DFT results

According to PBE, cubic Os$_4$TaY (F-43m) has a volume of 17 Å³ per atom.
At the PBE level, cubic PdMnLiGe (F-43m) shows a density of 6.97 g/cm³, an energy above competing phases of 100 meV/atom, a cohesive energy of 3.55 eV/atom and a states at Fermi level of 0.18 per eV per atom.